With PET-MAD-S 1.6 (machine-learned potential), we obtain for monoclinic Mg3Cd2HgTe6 [Cm, monoclinic] a K0 of 37 GPa. With DFT-PBEsol, we obtain for tetragonal Li2MgCdBi2 [P-4m2, tetragonal] a K0 of 35 GPa. With MACE-MPA-0 (machine-learned potential), we obtain for MnCo2Ga3 [P4/mmm] a K0 of 128 GPa. Calculations on BeZn2Te2Se [Cm] with PET-MAD-S 1.6 (machine-learned potential) yield a K0 of 53 GPa. With DFT-PBEsol, we obtain for Ta4Nb5 [P-3m1] a K0 of 196 GPa. Calculations on hexagonal RbYbSe2 [P6_3/mmc, hexagonal] (on the lattice of KYbSe2) with DFT-PBEsol yield a K0 of 52 GPa. With PET-OMat-S (machine-learned potential), we obtain for tetragonal Sr2Co3Sb4 [P-4m2, tetragonal] a K0 of 61 GPa. Calculations on monoclinic Cu2CdSiS2Se2 [C2, monoclinic] with PET-MAD-S 1.6 (machine-learned potential) yield a K0 of 69 GPa. Calculations on cubic Ag7Tl [Fm-3m, cubic] with DFT-PBEsol yield a K0 of 108 GPa. With SevenNet-l3i5 (machine-learned potential), we obtain for cubic ScAgCd2 [Fm-3m, cubic] a K0 of 69 GPa. Calculations on tetragonal ScHfSb [P4/nmm, tetragonal] with DFT-PBEsol yield a K0 of 96 GPa. Calculations on orthorhombic Co3CuPtNi3 [Fmmm, orthorhombic] with EAM (force field) yield a K0 of 185 GPa.